HfZrO4 (P-1), Re on Zr's site, an ordered alloy
functional: DD-RSH-CAM
shortest Re–O separation, defect charge -4: 2.00 Å
displacement of Re from the lattice site in charge state -4: 0.55 Å
shortest Re–O separation, defect charge -5: 2.06 Å
displacement of Re from the lattice site in charge state -5: 0.62 Å

hydroxylated α-Al2O3(0001), with 15.3 bridging OH per nm², band of the antisymmetric C-H stretch of CH3 bonded to C (mixed with the antisymmetric C-H stretch of CH2 bonded to C and Zn; 2 modes per cell) at the reacting site after the step O-SiMe3* + ZnEt2 → O-ZnEt* + SiMe3Et (earlier: SiMe3(NMe2) binds at O-H and loses NMe2 as HNMe2), 1.4 nm² cell
functional: GGA-PBEsol
remark: not checked against measurements; another conformer than in r2SCAN+rVV10; the product may have lower forms
I_IR per cell (E ⊥ surface): 44 km/mol

monoclinic Ga2O3, pair made of substitutional zirconium on the gallium site and an oxygen interstitial, charge 0, spin 1/2, on the Ga site with 6 O at a mean 2.00 Å, about C1 symmetry, nucleus: O with 1 Ga at 2.00 Å, 2 O at 2.05 to 2.19 Å and 1 Zr at 2.08 Å, part of the defect and with the most spin
functional: HSE06
remark: this charge is never the stable one
isotropic hyperfine parameter a for ¹⁷O: -36.9 MHz
axial component of the ¹⁷O hyperfine tensor, (A∥ − A_iso)/2: -107 MHz
nuclear quadrupole coupling constant of ¹⁷O: -8.75 MHz
EFG asymmetry parameter η: 0.37
spin density integrated over the atom's Voronoi cell: 0.634 electrons
s-projected spin magnetization within the atom's PAW sphere: 0.009 electrons

V_N + 2H defect close to the Al2O3/GaN(0001) interface, interface 2 (Al2O3 on N-polar GaN(000-1)), 0.9 Å into the GaN
functional: TASK
remark: one site in one model; shallow levels aren't counted; the passivant doesn't stay bonded at the defect; includes a wider rearrangement of the stack; the defect moves or rebonds away from this site
lowest-energy charge state with the Fermi level at the GaN valence band edge: 5 e
thermodynamically stable charge state at E_F = E_CBM in GaN: -1 e

Q³ α-cristobalite SiO2(101) surface (4.9 SiOH nm⁻²), band of the O-H stretch of hydrogen-bonded OH bonded to Si (one mode per cell) at the reacting site before the step O-MoCl4* + BEt3 → O-MoEtCl3* + BEt2Cl (earlier: MoCl5 binds at O-H and loses Cl as HCl), lateral cell size 1.6 nm²
functional: GGA-PBEsol
average length of the bonds undergoing the stretching vibration: 0.985 Å

dissociation of Ru(CH3CH(CH2)CH3)Cl3* into RuCl3* and CH3CH(CH2)CH3* on Al/Ru-terminated RuAl(110)
functional: rev-vdW-DF2
transition-state Ru–C bond length for the bond being broken: 3.47 Å
magnitude of the imaginary frequency at the transition state in the rigid-slab approximation: 81 cm-1
Bader charge on the adsorbate in the transition state (net): -1.49 e
zero-point vibrational energy correction to the forward reaction barrier: -0.01 eV

NbC (Fm-3m, cubic), diffusion of interstitial oxygen, ground state O on a C site with the C atom pushed out, 1 bar O2, dilute limit, no compound formation
functional: r2SCAN + harmonic transition-state theory
remark: not checked against measurements; the defect's cell may have distorted, which slightly raises its energy; reaching this path from the most stable site may cost more
log₁₀ of the permeability Φ (atoms m⁻¹ s⁻¹) at 100 °C: -19.2
log₁₀ of the permeability Φ (atoms m⁻¹ s⁻¹) at 400 °C: -2.7
log₁₀ of the permeability Φ (atoms m⁻¹ s⁻¹) at 800 °C: 5.0

polar orthorhombic (Pca21) Hf0.5Zr0.5O2 with Si on 6.25% of the cation sites and uncompensated vacancies on 1.56% of the O sites, stress-free, one quasi-random Hf15Zr15Si2O63 cell, uniform polarization reversal with the polar and spacer layers swapping roles
functional: r2SCAN+rVV10
remark: not checked against measurements
ferroelectric switching barrier: 28.0 meV per formula unit
reaction energy of polarization switching, E_final − E_initial, without dopant rearrangement: 8.4 meV per formula unit
P_s = ΔP/2 along the c axis: 38.2 μC cm⁻²